When the aqueous cleavage of the Si-Si bond of SiH3-SiH3 (a cluster model of silicon) by HO2⁻ (keeping its O-O bond) (3 extra explicit H2O, [etchant] = 1 M, associative pathway) is calculated with ωB97M-V/SMD//B3LYP-D4 (remark: this method missed its lab check; no saddle was found, so a constrained structure stands in for it), the E_el(TS2, Si–Si breaking) − E_el(separated reactants) is 5.9 kJ mol⁻¹.